Calculated properties

| Formula | Case | Method | Remark | Size of the quadrupole coupling C_Q of ¹⁷O (mean over the 3 sites where it's bonded to 1 In, 1 Ga and 2 Zn) [MHz] |
|---|---|---|---|---|
| amorphous InGaZnO4 of low density (5.53 g/cm³) | O atom (of those within 4 Å) whose 1s level changes most at an O vacancy holding one H (charge -1; with two electrons trapped on metals) | LAK on r2SCAN geometries | such values missed their lab check; a learned potential made the glass; some sites may ionize in a larger cell; some sites aren't minima in HSE06; some sites include a lasting rearrangement of the glass; most sites are probably less stable than at charge +1 | 2.51 |